First-principles data

Task: estimate the r2SCANh result for Cd7InP16 (P1).
Answer: calculated electronic band gap Eg with SOC included 0.78 eV